Calculated properties

Calculations on the (010) surface of Ga2AsN (Cm) (10.7 Å film) with HSE06@PBE yield an ionisation energy of 5.7 eV. With vdW-DF-C09, we obtain for the (100) surface of Sr2ZrTiO6 (I4/m) (8.5 Å film) an E$_{vac}$ − E$_{CBM}$ of 3.0 eV. Calculations on Pb$_\text{Bi}$ in R-phase bismuth ferrite (1 in every 6 substituted) with PBEsol yield an a of 5.523 angstrom, an average distance from the dopant site to its 6 nearest neighbors of 2.529 angstrom and a change in average atomic volume of -1.337 %. Calculations on a (11-20)-oriented surface of trigonal Si$_{3}$CGe$_{2}$ (#156) (film thickness 3.6 Å) with PBE (remark: doubtful: it includes the strain energy of another functional's geometry) yield a surface energy per unit area of 0.5 J/m². Calculations on monoclinic Hf$_{3}$VO$_{8}$ (#12) with PBEsol yield a crystal density of 8.401 g/cm3, a mean nearest-neighbour (NN) spacing of 1.991 angstrom, an a of 9.452 angstrom, a unit-cell parameter b of 6.276 angstrom, a cell length c of 4.761 angstrom and a lattice angle β of the conventional cell of 90.20 degrees. With PBEsol, we obtain for trigonal MnAs$_{2}$O$_{6}$ (#162) (remark: doubtful) a computed widest gap in the density of states around E$_{F}$ of 0.385 eV. With r2SCAN+D3(BJ), we obtain for an atomically thin sheet of monoclinic ZrSnS$_{2}$Se$_{2}$ (#6) (1 layer thick) an energy of cleavage of 0.3 J/m². With PBE, we obtain for orthorhombic TiNiGe (#62) (remark: doubtful: it includes the strain energy of another functional's geometry) a formation energy per atom of -0.7 eV atom⁻¹.